Computed values

monoclinic hafnium oxide (No. 14), complex of Si at the Hf position and N at the O position, charge +2, spin 1/2, on the O site with 3 Hf at a mean 2.08 Å, about C1 symmetry, nucleus: Hf with 7 O at 2.03 to 2.28 Å, 4.37 Å from the atom with the most spin / HSE06 (remark: the isotropic part lacks core polarization) / ¹⁷⁷Hf Fermi contact hyperfine interaction 5.50 MHz / b(¹⁷⁷Hf) in A∥ = a + 2b 0.59 MHz